{"formula": "β-Bi2Mo2O9", "case": "at the r2SCAN+D4 geometry", "xc": "r²SCAN", "optical permittivity ε_opt": 4.96}
{"formula": "double perovskite Cs2NaFeCl6", "sg": "Fm-3m", "xc": "RPBE", "remark": "the highest of several", "zone-center LO phonon frequency [1/cm]": 242}